The adsorbed product of the step O-SiH3* + O3 → O-SiH2(OOOH)* (earlier: SiH3(NiPr2) binds at O-H and loses NiPr2 as HNiPr2) on SiO2(101) (α-cristobalite, single SiOH: 4.9 nm⁻²) (0.61 nm⁻² coverage) was studied in r2SCAN on r2SCAN+rVV10 geometries (remark: the product may have lower forms), where its adsorbate-induced VL shift vs. the surface before adsorption equals 0.17 eV.
An In atom (with a share of the trapped electrons; neighbours O at 2.11, 2.16 and 2.34 Å; nearest metal Ga at 2.62 Å; 1.58 Å from the defect) at an O vacancy (charge 0; the missing O was bonded to 1 In, 1 Ga and 1 Zn; nearest metals In at 1.6 Å, Ga at 1.6 Å, Zn at 2.7 Å, Zn at 3.1 Å and Ga at 3.4 Å) in amorphous InGaZnO4 (a-InGaZnO4) was studied in r2SCAN ΔSCF (remark: not checked against measurements; a learned potential made the glass), where its In 3d core-level shift (CLS) from the mean In binding energy in the pristine film equals -0.12 eV.